Simulation summary

Crystal; Case; Functional; Remark; Result
free-standing HfO2 slab (parent phase: monoclinic P21/c, orientation: (-111), cation layers: 5); with 1 H2O taken up on each face per 44 Å² cell; r2SCAN on r2SCAN+rVV10 geometries; not checked against measurements; energy relative to the bulk monoclinic (P21/c) phase and free H2O at 0 K 189.9 meV per cation
a free-standing (010) film of 6 cation layers cut from polar orthorhombic (Pca21) ZrO2; polar axis c, with 1 H2O taken up on each face per 27 Å² cell; PBEsol on r2SCAN+rVV10 geometries; not checked against measurements; "energy relative to the bulk monoclinic (P21/c) phase and free H2O at 0 K 240.5 meV per cation; energy of the crystal that it was cut from relative to the bulk monoclinic (P21/c) phase 52.3 meV per cation"
a free-standing (101) film of 5 cation layers cut from tetragonal (P42/nmc) Hf0.5Zr0.5O2; indexed on a 3.6 × 3.6 × 5.2 Å cell, Hf and Zr in alternate planes, with 3 H2O taken up on each face per 45 Å² cell; LDA on r2SCAN+rVV10 geometries; "not checked against measurements; it may have no barrier to the lower form; only metastable"; energy relative to the bulk monoclinic (P21/c) phase and free H2O at 0 K 28.8 meV per cation